Relaxed structures from a DFT study of In at the coherent interface of Cu(111) with two sheets of h-BN

They can include metastable forms and reference structures, such as a clean host or a free molecule. Learned potentials proposed many of the starting structures, and made any amorphous part.

A periodic cell (B24Cu83InN24), relaxed in r2SCAN+rVV10 with the first 36 atoms held:
132
Lattice="7.5523 4.3603 0 -7.5523 4.3603 0 -1.2587 0.7267 21.7757" pbc="T T T"
B -1.233 2.163 15.722
B 1.284 2.163 15.722
N -2.492 2.89 15.715
N 0.026 2.89 15.715
N 2.543 2.89 15.715
B -5.009 4.343 15.722
B -2.492 4.343 15.722
B 0.026 4.343 15.722
B 2.543 4.343 15.722
B 5.06 4.344 15.722
N -6.268 5.07 15.715
N -3.751 5.07 15.715
N -1.233 5.07 15.715
N 1.284 5.07 15.715
N 3.802 5.07 15.715
N 6.319 5.07 15.715
B -3.751 6.523 15.722
B -1.233 6.523 15.722
B 1.284 6.523 15.722
B 3.802 6.523 15.722
N -2.491 7.25 15.715
N 0.026 7.25 15.715
N 2.543 7.25 15.715
B 0.026 8.704 15.722
Cu -2.492 2.89 18.837
Cu 0.026 2.89 18.837
Cu 2.543 2.89 18.837
Cu -6.268 5.07 18.837
Cu -3.751 5.07 18.837
Cu -1.233 5.07 18.837
Cu 1.284 5.07 18.837
Cu 3.802 5.07 18.837
Cu 6.319 5.07 18.837
Cu -2.491 7.25 18.837
Cu 0.026 7.25 18.837
Cu 2.543 7.25 18.837
Cu -2.497 2.894 1.126
Cu 0.02 2.895 1.127
Cu 2.538 2.894 1.126
Cu -6.274 5.075 1.126
Cu -3.756 5.075 1.126
Cu -1.238 5.075 1.127
Cu 1.279 5.074 1.128
Cu 3.796 5.073 1.127
Cu 6.313 5.074 1.127
Cu -2.497 7.255 1.127
Cu 0.021 7.255 1.126
Cu 2.538 7.254 1.126
Cu -1.242 2.17 3.174
Cu 1.277 2.168 3.174
Cu -7.533 4.349 3.174
Cu -5.015 4.349 3.172
Cu -2.497 4.349 3.173
Cu 0.019 4.348 3.177
Cu 2.537 4.346 3.175
Cu 5.054 4.349 3.177
Cu -3.755 6.529 3.175
Cu -1.237 6.53 3.175
Cu 1.279 6.528 3.174
Cu 3.795 6.528 3.173
Cu 0.016 1.444 5.22
Cu -6.271 3.62 5.218
Cu -3.753 3.62 5.217
Cu -1.237 3.623 5.226
Cu 1.28 3.618 5.226
Cu 3.801 3.617 5.226
Cu -5.013 5.801 5.218
Cu -2.488 5.804 5.22
Cu 0.026 5.801 5.226
Cu 2.54 5.793 5.219
Cu 5.055 5.801 5.226
Cu -1.234 7.983 5.226
Cu -1.248 0.724 7.269
Cu -2.506 2.901 7.266
Cu 0.008 2.899 7.269
Cu 2.535 2.89 7.267
Cu -6.283 5.081 7.253
Cu -3.752 5.081 7.253
Cu -1.236 5.084 7.269
Cu 1.279 5.069 7.27
Cu 3.791 5.069 7.269
Cu 2.535 7.249 7.253
Cu -2.491 7.259 7.27
Cu 0.023 7.26 7.267
Cu -1.246 2.173 9.309
Cu 1.241 2.224 9.305
Cu 2.532 4.35 9.311
Cu -2.442 4.354 9.305
Cu 0.015 4.352 9.312
Cu 5.049 4.352 9.312
Cu -1.242 6.533 9.311
Cu 1.244 6.478 9.306
Cu 3.82 6.479 9.305
Cu -3.729 6.584 9.306
Cu -0.046 8.714 9.305
In -5.021 4.352 9.672
B -1.237 0.714 12.523
N -1.237 2.167 12.525
B -2.495 2.893 12.536
B 0.021 2.894 12.523
B 2.54 2.894 12.538
N 0.022 4.347 12.52
N 2.54 4.346 12.526
N 5.057 4.347 12.52
B -1.235 5.074 12.523
B 1.281 5.073 12.524
B 3.799 5.072 12.523
N -1.236 6.527 12.526
B -2.494 7.254 12.524
B 0.022 7.254 12.538
N 1.281 2.167 12.556
N -7.531 4.347 12.557
N -5.013 4.347 12.588
N -2.494 4.347 12.555
B -6.277 5.077 12.576
B -3.748 5.077 12.576
N -3.753 6.528 12.557
N 1.281 6.526 12.557
N 3.799 6.526 12.555
B 2.54 7.247 12.576
Cu -1.234 2.165 20.862
Cu 1.284 2.164 20.862
Cu -5.01 4.345 20.862
Cu -2.493 4.345 20.862
Cu 0.025 4.344 20.862
Cu 2.543 4.344 20.861
Cu 5.061 4.345 20.862
Cu -3.75 6.525 20.862
Cu -1.233 6.524 20.861
Cu 1.284 6.524 20.862
Cu 3.801 6.525 20.862
Cu 0.025 8.705 20.861

A periodic cell (B24Cu83InN24), relaxed in r2SCAN+rVV10 with the first 36 atoms held:
132
Lattice="7.5523 4.3603 0 -7.5523 4.3603 0 -1.2587 0.7267 21.7757" pbc="T T T"
B -1.233 2.163 15.722
B 1.284 2.163 15.722
N -2.492 2.89 15.715
N 0.026 2.89 15.715
N 2.543 2.89 15.715
B -5.009 4.343 15.722
B -2.492 4.343 15.722
B 0.026 4.343 15.722
B 2.543 4.343 15.722
B 5.06 4.344 15.722
N -6.268 5.07 15.715
N -3.751 5.07 15.715
N -1.233 5.07 15.715
N 1.284 5.07 15.715
N 3.802 5.07 15.715
N 6.319 5.07 15.715
B -3.751 6.523 15.722
B -1.233 6.523 15.722
B 1.284 6.523 15.722
B 3.802 6.523 15.722
N -2.491 7.25 15.715
N 0.026 7.25 15.715
N 2.543 7.25 15.715
B 0.026 8.704 15.722
Cu -2.492 2.89 18.837
Cu 0.026 2.89 18.837
Cu 2.543 2.89 18.837
Cu -6.268 5.07 18.837
Cu -3.751 5.07 18.837
Cu -1.233 5.07 18.837
Cu 1.284 5.07 18.837
Cu 3.802 5.07 18.837
Cu 6.319 5.07 18.837
Cu -2.491 7.25 18.837
Cu 0.026 7.25 18.837
Cu 2.543 7.25 18.837
Cu -5.015 2.895 1.137
Cu -2.498 2.894 1.131
Cu 0.02 2.895 1.137
Cu 2.537 2.893 1.145
Cu -6.279 5.076 1.141
Cu -3.758 5.073 1.137
Cu -1.237 5.073 1.137
Cu 1.284 5.076 1.141
Cu 3.797 5.072 1.137
Cu 6.312 5.073 1.137
Cu -2.497 7.248 1.141
Cu 0.02 7.254 1.145
Cu -1.241 2.168 3.185
Cu 1.272 2.173 3.2
Cu -2.499 4.348 3.185
Cu 5.053 4.333 3.185
Cu -5.029 4.355 3.186
Cu 0.031 4.355 3.185
Cu 2.543 4.35 3.2
Cu -3.76 6.521 3.2
Cu -1.238 6.521 3.2
Cu 1.282 6.533 3.2
Cu 3.795 6.528 3.185
Cu 0.011 8.71 3.2
Cu -3.79 3.64 5.21
Cu -1.201 3.639 5.211
Cu 5.057 5.758 5.211
Cu 0.018 1.442 5.261
Cu -6.285 3.628 5.257
Cu 1.294 3.628 5.256
Cu 3.799 3.603 5.257
Cu -5.027 5.807 5.256
Cu -2.495 5.794 5.262
Cu 0.036 5.807 5.257
Cu 2.544 5.802 5.262
Cu -1.237 7.964 5.256
Cu 0.087 2.892 7.329
Cu 2.534 2.896 7.324
Cu 3.755 5.017 7.329
Cu 6.349 5.016 7.329
Cu -6.273 5.074 7.324
Cu -3.791 5.139 7.33
Cu -1.21 5.138 7.329
Cu 1.272 5.074 7.324
Cu -2.501 7.259 7.324
Cu 0.017 7.256 7.324
Cu 2.464 7.252 7.33
In -2.5 2.896 7.378
Cu 1.29 2.158 9.379
Cu -7.519 4.343 9.379
Cu -5.01 4.345 9.374
Cu 0.004 4.344 9.372
Cu 2.513 4.342 9.377
Cu 5.05 4.363 9.372
Cu 1.257 6.519 9.378
Cu -3.759 6.551 9.379
Cu -1.246 6.551 9.378
Cu -1.197 2.143 9.506
Cu -2.503 4.405 9.504
Cu 3.744 6.504 9.504
N -1.238 2.166 12.484
N 1.28 2.166 12.495
B -2.497 2.893 12.477
B 0.022 2.894 12.483
B 2.538 2.893 12.488
N -5.014 4.347 12.496
N -2.497 4.347 12.484
N 0.021 4.347 12.495
N 2.538 4.346 12.494
N 5.056 4.346 12.495
B -6.273 5.073 12.487
B -3.757 5.074 12.483
B -1.237 5.074 12.483
B 1.28 5.073 12.487
B 3.797 5.072 12.483
B 6.314 5.072 12.483
N -3.756 6.527 12.495
N -1.238 6.527 12.495
N 1.279 6.527 12.495
N 3.797 6.527 12.484
B -2.497 7.253 12.487
B 0.021 7.253 12.488
B 2.537 7.254 12.483
N 0.021 8.707 12.495
Cu -1.235 2.164 20.867
Cu 1.283 2.164 20.87
Cu -5.011 4.344 20.866
Cu -2.491 4.344 20.866
Cu 0.027 4.345 20.87
Cu 2.543 4.342 20.87
Cu 5.06 4.342 20.87
Cu -3.751 6.523 20.867
Cu -1.232 6.524 20.87
Cu 1.285 6.524 20.868
Cu 3.802 6.523 20.866
Cu 0.024 8.705 20.87

A periodic cell (B24Cu84InN24), relaxed in r2SCAN+rVV10 with the first 36 atoms held:
133
Lattice="7.5523 4.3603 0 -7.5523 4.3603 0 -1.2587 0.7267 21.7757" pbc="T T T"
B -1.233 2.163 15.722
B 1.284 2.163 15.722
N -2.492 2.89 15.715
N 0.026 2.89 15.715
N 2.543 2.89 15.715
B -5.009 4.343 15.722
B -2.492 4.343 15.722
B 0.026 4.343 15.722
B 2.543 4.343 15.722
B 5.06 4.344 15.722
N -6.268 5.07 15.715
N -3.751 5.07 15.715
N -1.233 5.07 15.715
N 1.284 5.07 15.715
N 3.802 5.07 15.715
N 6.319 5.07 15.715
B -3.751 6.523 15.722
B -1.233 6.523 15.722
B 1.284 6.523 15.722
B 3.802 6.523 15.722
N -2.491 7.25 15.715
N 0.026 7.25 15.715
N 2.543 7.25 15.715
B 0.026 8.704 15.722
Cu -2.492 2.89 18.837
Cu 0.026 2.89 18.837
Cu 2.543 2.89 18.837
Cu -6.268 5.07 18.837
Cu -3.751 5.07 18.837
Cu -1.233 5.07 18.837
Cu 1.284 5.07 18.837
Cu 3.802 5.07 18.837
Cu 6.319 5.07 18.837
Cu -2.491 7.25 18.837
Cu 0.026 7.25 18.837
Cu 2.543 7.25 18.837
Cu -2.497 2.897 1.099
Cu 0.02 2.893 1.098
Cu 2.534 2.889 1.1
Cu -6.279 5.072 1.099
Cu -3.757 5.072 1.099
Cu -1.241 5.076 1.1
Cu 1.277 5.073 1.094
Cu 3.795 5.072 1.095
Cu 6.31 5.076 1.099
Cu -2.502 7.253 1.1
Cu 0.015 7.255 1.101
Cu 2.535 7.253 1.093
Cu -3.758 2.169 3.12
Cu -1.237 2.172 3.134
Cu 1.273 2.16 3.137
Cu -5.022 4.342 3.126
Cu 2.535 4.343 3.123
Cu 5.051 4.347 3.133
Cu -2.497 4.352 3.139
Cu 0.019 4.35 3.126
Cu -3.76 6.52 3.135
Cu -1.25 6.532 3.142
Cu 1.27 6.529 3.122
Cu 0.007 8.711 3.139
Cu -2.494 1.446 5.149
Cu 2.533 5.8 5.136
Cu 0.014 1.441 5.191
Cu -3.754 3.622 5.154
Cu -1.224 3.631 5.17
Cu 1.28 3.611 5.153
Cu 3.796 3.608 5.155
Cu -5.016 5.779 5.166
Cu -2.501 5.801 5.197
Cu 0.01 5.806 5.156
Cu -1.251 7.985 5.193
Cu 1.262 7.98 5.155
Cu 1.257 5.078 7.149
Cu 3.789 5.077 7.138
Cu 2.512 7.265 7.149
Cu -2.477 2.917 7.16
Cu 0.03 2.899 7.223
Cu 2.533 2.856 7.165
Cu -6.289 5.06 7.213
Cu -3.762 5.062 7.225
Cu -1.236 5.086 7.223
Cu 6.284 5.086 7.231
Cu -2.515 7.271 7.243
Cu 0.005 7.253 7.213
Cu -3.716 2.24 9.076
Cu 2.491 4.274 9.079
Cu 1.309 6.476 9.221
Cu -1.265 2.236 9.257
Cu 1.287 2.186 9.255
Cu -4.978 4.343 9.263
Cu -2.493 4.37 9.255
Cu 0.013 4.359 9.259
Cu 4.927 4.387 9.305
Cu -3.773 6.515 9.26
Cu -1.288 6.49 9.273
In -0.019 8.698 9.657
Cu 2.895 5.598 10.882
N -1.229 2.154 12.637
N 1.29 2.155 12.623
B -2.479 2.887 12.635
B 0.03 2.88 12.612
B 2.549 2.87 12.636
N -2.488 4.333 12.593
N 0.027 4.332 12.635
B -6.259 5.065 12.643
B -3.745 5.062 12.599
B -1.23 5.06 12.6
N -3.745 6.515 12.613
N -1.228 6.512 12.636
B -2.484 7.236 12.645
B -5.013 2.895 12.719
N -5.004 4.338 12.657
N 2.547 4.335 12.723
N 5.076 4.327 12.733
B 1.272 5.059 12.709
B 6.325 5.063 12.678
N 1.284 6.516 12.747
N 3.805 6.514 12.725
B 0.024 7.239 12.683
N 0.032 8.695 12.666
B 3.828 5.047 12.771
Cu -1.235 2.163 20.847
Cu 1.283 2.162 20.848
Cu -5.011 4.344 20.846
Cu -2.493 4.344 20.847
Cu 0.025 4.343 20.846
Cu 2.541 4.343 20.847
Cu 5.058 4.344 20.849
Cu -3.752 6.524 20.847
Cu -1.235 6.524 20.847
Cu 1.282 6.524 20.846
Cu 3.799 6.525 20.847
Cu 0.022 8.704 20.847

A slab (B24Cu83InN24), relaxed in r2SCAN+rVV10 with the first 36 atoms held:
132
Lattice="7.5523 4.3603 0 -7.5523 4.3603 0 0 0 31.69" pbc="T T F"
B -1.234 2.165 9.799
B 1.283 2.165 9.799
N -2.493 2.891 9.792
N 0.024 2.891 9.792
N 2.542 2.891 9.792
B -5.011 4.345 9.799
B -2.493 4.345 9.799
B 0.024 4.345 9.799
B 2.542 4.345 9.799
B 5.059 4.345 9.799
N -6.269 5.071 9.792
N -3.752 5.072 9.792
N -1.234 5.072 9.792
N 1.283 5.072 9.792
N 3.801 5.072 9.792
N 6.318 5.072 9.792
B -3.752 6.525 9.799
B -1.234 6.525 9.799
B 1.283 6.525 9.799
B 3.801 6.525 9.799
N -2.493 7.251 9.792
N 0.024 7.252 9.792
N 2.542 7.252 9.792
B 0.024 8.705 9.799
Cu -2.493 2.891 12.914
Cu 0.024 2.891 12.914
Cu 2.542 2.891 12.914
Cu -6.269 5.071 12.914
Cu -3.752 5.072 12.914
Cu -1.234 5.072 12.914
Cu 1.283 5.072 12.914
Cu 3.801 5.072 12.914
Cu 6.318 5.072 12.914
Cu -2.493 7.251 12.914
Cu 0.024 7.252 12.914
Cu 2.542 7.252 12.914
B -1.236 0.713 6.501
N -3.753 2.166 6.499
N -1.236 2.167 6.498
N 1.282 2.166 6.498
B -5.012 2.893 6.501
B -2.494 2.893 6.501
B 0.023 2.893 6.501
B 2.54 2.893 6.501
N -7.529 4.347 6.498
N -5.012 4.347 6.498
N -2.494 4.347 6.499
N 0.023 4.347 6.499
N 2.54 4.347 6.499
N 5.058 4.347 6.498
B -6.271 5.073 6.501
B -3.753 5.073 6.501
B -1.236 5.073 6.501
B 1.282 5.073 6.501
B 3.799 5.073 6.501
N -3.753 6.527 6.498
N -1.236 6.527 6.498
N 1.282 6.527 6.499
B -2.495 7.254 6.501
B 0.023 7.254 6.501
Cu -1.235 2.165 14.949
Cu 1.283 2.165 14.949
Cu -7.527 4.345 14.949
Cu -5.01 4.345 14.949
Cu -2.493 4.345 14.948
Cu 0.024 4.345 14.948
Cu 2.542 4.345 14.948
Cu 5.06 4.345 14.948
Cu -3.751 6.526 14.949
Cu -1.233 6.526 14.948
Cu 1.283 6.525 14.949
Cu 3.8 6.525 14.948
Cu -2.488 1.442 16.999
Cu 0.03 1.441 16.999
Cu -6.264 3.621 16.999
Cu -3.746 3.621 16.999
Cu -1.229 3.621 17
Cu 1.288 3.622 16.999
Cu 3.806 3.622 16.999
Cu -5.005 5.801 16.999
Cu -2.487 5.801 16.999
Cu 0.03 5.8 16.999
Cu 2.547 5.802 17
Cu -1.23 7.981 16.999
Cu -1.229 0.714 19.055
Cu -5.005 2.895 19.057
Cu -2.487 2.894 19.057
Cu 0.03 2.895 19.057
Cu 2.547 2.895 19.057
Cu -6.264 5.075 19.057
Cu -3.746 5.075 19.057
Cu -1.229 5.075 19.058
Cu 1.289 5.075 19.057
Cu 3.806 5.074 19.058
Cu -2.488 7.255 19.056
Cu 0.029 7.255 19.055
Cu -3.748 2.167 21.115
Cu -1.23 2.166 21.113
Cu 1.288 2.166 21.116
Cu -7.523 4.348 21.114
Cu -5.007 4.348 21.116
Cu -2.489 4.346 21.115
Cu 0.029 4.347 21.115
Cu 2.545 4.348 21.115
Cu 5.063 4.346 21.115
Cu -3.748 6.527 21.115
Cu -1.231 6.528 21.115
Cu 1.286 6.528 21.113
Cu -2.481 1.444 23.163
Cu 0.042 1.438 23.178
Cu -6.26 3.633 23.178
Cu -3.75 3.627 23.167
Cu -1.225 3.62 23.164
Cu 1.292 3.616 23.167
Cu 3.809 3.621 23.163
Cu -5.009 5.799 23.178
Cu -2.486 5.804 23.163
Cu 0.036 5.806 23.163
Cu 2.549 5.806 23.164
Cu -1.218 7.988 23.164
Cu -2.482 2.897 25.201
Cu 0.015 2.932 25.216
Cu 2.572 2.932 25.213
Cu -3.701 5.077 25.213
Cu -1.224 5.077 25.198
Cu 1.293 5.078 25.201
Cu 3.81 5.078 25.198
Cu 6.288 5.077 25.214
Cu 0.014 7.224 25.214
Cu 2.572 7.223 25.216
Cu -2.483 7.257 25.197
In -6.258 5.078 25.881

A slab (B24Cu84InN24), relaxed in r2SCAN+rVV10 with the first 36 atoms held:
133
Lattice="7.5523 4.3603 0 -7.5523 4.3603 0 0 0 31.69" pbc="T T F"
B -1.234 2.165 9.799
B 1.283 2.165 9.799
N -2.493 2.891 9.792
N 0.024 2.891 9.792
N 2.542 2.891 9.792
B -5.011 4.345 9.799
B -2.493 4.345 9.799
B 0.024 4.345 9.799
B 2.542 4.345 9.799
B 5.059 4.345 9.799
N -6.269 5.071 9.792
N -3.752 5.072 9.792
N -1.234 5.072 9.792
N 1.283 5.072 9.792
N 3.801 5.072 9.792
N 6.318 5.072 9.792
B -3.752 6.525 9.799
B -1.234 6.525 9.799
B 1.283 6.525 9.799
B 3.801 6.525 9.799
N -2.493 7.251 9.792
N 0.024 7.252 9.792
N 2.542 7.252 9.792
B 0.024 8.705 9.799
Cu -2.493 2.891 12.914
Cu 0.024 2.891 12.914
Cu 2.542 2.891 12.914
Cu -6.269 5.071 12.914
Cu -3.752 5.072 12.914
Cu -1.234 5.072 12.914
Cu 1.283 5.072 12.914
Cu 3.801 5.072 12.914
Cu 6.318 5.072 12.914
Cu -2.493 7.251 12.914
Cu 0.024 7.252 12.914
Cu 2.542 7.252 12.914
B -1.236 0.715 6.502
N -3.754 2.168 6.499
N -1.236 2.168 6.499
N 1.281 2.168 6.499
B -5.013 2.895 6.502
B -2.495 2.895 6.502
B 0.022 2.895 6.502
B 2.54 2.895 6.502
N -7.53 4.348 6.499
N -5.013 4.348 6.499
N -2.495 4.348 6.5
N 0.022 4.348 6.5
N 2.54 4.348 6.5
N 5.057 4.348 6.499
B -6.271 5.075 6.502
B -3.754 5.075 6.502
B -1.236 5.075 6.502
B 1.281 5.075 6.502
B 3.799 5.075 6.502
N -3.754 6.528 6.499
N -1.236 6.528 6.499
N 1.281 6.528 6.5
B -2.495 7.255 6.502
B 0.022 7.255 6.502
Cu -3.752 2.165 14.948
Cu -1.234 2.166 14.949
Cu 1.284 2.166 14.949
Cu -7.527 4.346 14.945
Cu -5.009 4.345 14.949
Cu -2.492 4.345 14.95
Cu 0.025 4.345 14.948
Cu 2.542 4.346 14.95
Cu 5.059 4.345 14.949
Cu -3.751 6.526 14.948
Cu -1.234 6.525 14.949
Cu 1.284 6.525 14.949
Cu -2.488 1.442 16.997
Cu 0.03 1.441 16.996
Cu -6.264 3.623 16.996
Cu -3.746 3.621 17.001
Cu -1.227 3.623 17.002
Cu 1.288 3.623 17.001
Cu 3.806 3.621 17.001
Cu -5.004 5.803 16.997
Cu -2.488 5.802 17.001
Cu 0.03 5.802 16.997
Cu 2.549 5.803 17.001
Cu -1.227 7.983 16.996
Cu -1.229 0.716 19.054
Cu -5.008 2.897 19.057
Cu -2.488 2.894 19.058
Cu 0.03 2.893 19.057
Cu 2.547 2.894 19.058
Cu -6.264 5.076 19.054
Cu -3.747 5.076 19.058
Cu -1.228 5.077 19.058
Cu 1.288 5.076 19.058
Cu 3.807 5.076 19.058
Cu -2.485 7.257 19.056
Cu 0.03 7.256 19.054
Cu -3.752 2.171 21.112
Cu -1.231 2.168 21.115
Cu 1.29 2.168 21.116
Cu -7.523 4.349 21.107
Cu -2.489 4.349 21.115
Cu 0.029 4.343 21.112
Cu 2.547 4.348 21.115
Cu 5.064 4.35 21.116
Cu -5.006 4.351 21.116
Cu -3.742 6.532 21.113
Cu -1.228 6.529 21.116
Cu 1.287 6.528 21.115
Cu 0.034 1.443 23.161
Cu -2.491 1.45 23.157
Cu -6.262 3.626 23.161
Cu -3.745 3.627 23.171
Cu -1.224 3.622 23.172
Cu 1.293 3.622 23.172
Cu 3.813 3.627 23.171
Cu -4.993 5.81 23.156
Cu -2.48 5.807 23.171
Cu 0.035 5.797 23.157
Cu 2.549 5.807 23.172
Cu -1.222 7.987 23.162
Cu -1.249 0.732 25.194
Cu -5.007 2.903 25.227
Cu -2.49 2.901 25.21
Cu 0.034 2.891 25.227
Cu 2.56 2.902 25.209
Cu -6.234 5.094 25.19
Cu -3.735 5.084 25.209
Cu -1.223 5.071 25.209
Cu 1.291 5.072 25.21
Cu 3.804 5.084 25.209
Cu 0.034 7.232 25.195
Cu -2.476 7.263 25.226
In -7.509 4.362 27.413

A slab (B24Cu84InN24), relaxed in r2SCAN+rVV10 with the first 36 atoms held:
133
Lattice="7.5523 4.3603 0 -7.5523 4.3603 0 0 0 31.69" pbc="T T F"
B -1.234 2.165 9.799
B 1.283 2.165 9.799
N -2.493 2.891 9.792
N 0.024 2.891 9.792
N 2.542 2.891 9.792
B -5.011 4.345 9.799
B -2.493 4.345 9.799
B 0.024 4.345 9.799
B 2.542 4.345 9.799
B 5.059 4.345 9.799
N -6.269 5.071 9.792
N -3.752 5.072 9.792
N -1.234 5.072 9.792
N 1.283 5.072 9.792
N 3.801 5.072 9.792
N 6.318 5.072 9.792
B -3.752 6.525 9.799
B -1.234 6.525 9.799
B 1.283 6.525 9.799
B 3.801 6.525 9.799
N -2.493 7.251 9.792
N 0.024 7.252 9.792
N 2.542 7.252 9.792
B 0.024 8.705 9.799
Cu -2.493 2.891 12.914
Cu 0.024 2.891 12.914
Cu 2.542 2.891 12.914
Cu -6.269 5.071 12.914
Cu -3.752 5.072 12.914
Cu -1.234 5.072 12.914
Cu 1.283 5.072 12.914
Cu 3.801 5.072 12.914
Cu 6.318 5.072 12.914
Cu -2.493 7.251 12.914
Cu 0.024 7.252 12.914
Cu 2.542 7.252 12.914
N -1.216 2.148 6.496
N 1.301 2.148 6.496
B -2.475 2.875 6.498
B 0.042 2.875 6.498
B 2.56 2.875 6.498
N -4.993 4.328 6.496
N -2.475 4.328 6.496
N 0.042 4.328 6.496
N 2.56 4.328 6.496
N 5.077 4.328 6.496
B -6.251 5.055 6.498
B -3.734 5.055 6.498
B -1.216 5.055 6.498
B 1.301 5.055 6.498
B 3.818 5.055 6.498
B 6.336 5.055 6.498
N -3.734 6.509 6.496
N -1.217 6.509 6.496
N 1.301 6.509 6.496
N 3.818 6.508 6.496
B -2.475 7.235 6.498
B 0.042 7.235 6.498
B 2.56 7.235 6.498
N 0.042 8.689 6.496
Cu -1.233 2.165 14.948
Cu 1.284 2.165 14.947
Cu -7.527 4.345 14.947
Cu -5.01 4.345 14.948
Cu -2.493 4.346 14.949
Cu 0.025 4.345 14.948
Cu 2.543 4.345 14.949
Cu 5.06 4.345 14.949
Cu -3.751 6.525 14.95
Cu -1.234 6.525 14.949
Cu 1.284 6.525 14.949
Cu 3.801 6.525 14.949
Cu -2.486 1.441 16.998
Cu 0.031 1.441 16.997
Cu -6.263 3.621 16.998
Cu -3.746 3.621 16.999
Cu -1.228 3.621 16.998
Cu 1.289 3.621 16.997
Cu 3.807 3.621 16.999
Cu -5.004 5.801 16.998
Cu -2.487 5.801 17.003
Cu 0.031 5.8 17
Cu 2.548 5.801 17.003
Cu -1.227 7.981 16.998
Cu -1.228 0.714 19.053
Cu -5.006 2.895 19.058
Cu -2.488 2.894 19.057
Cu 0.031 2.893 19.053
Cu 2.549 2.894 19.055
Cu -6.264 5.074 19.053
Cu -3.748 5.075 19.058
Cu -1.228 5.072 19.058
Cu 1.289 5.071 19.058
Cu 3.809 5.074 19.057
Cu -2.485 7.256 19.057
Cu 0.03 7.253 19.057
Cu -3.749 2.168 21.115
Cu -1.23 2.167 21.108
Cu 1.291 2.168 21.108
Cu -7.522 4.345 21.108
Cu -5.008 4.348 21.116
Cu -2.49 4.348 21.115
Cu 0.03 4.343 21.116
Cu 2.551 4.348 21.115
Cu 5.068 4.348 21.116
Cu -3.743 6.529 21.115
Cu -1.229 6.524 21.115
Cu 1.288 6.523 21.115
Cu 0.035 1.442 23.149
Cu -2.484 1.447 23.161
Cu -6.261 3.619 23.163
Cu -3.743 3.624 23.171
Cu -1.228 3.622 23.163
Cu 1.298 3.622 23.162
Cu 3.814 3.624 23.17
Cu -4.998 5.807 23.161
Cu -2.482 5.803 23.171
Cu 0.035 5.8 23.171
Cu 2.553 5.802 23.171
Cu -1.221 7.98 23.161
Cu -4.997 2.893 25.211
Cu -2.478 2.893 25.224
Cu 0.036 2.922 25.195
Cu 2.55 2.894 25.221
Cu -6.235 5.064 25.194
Cu -3.736 5.074 25.21
Cu -1.224 5.08 25.211
Cu 1.295 5.081 25.21
Cu 3.807 5.074 25.209
Cu 6.306 5.063 25.191
Cu -2.486 7.253 25.209
Cu 0.035 7.261 25.224
In 0.031 1.437 27.417
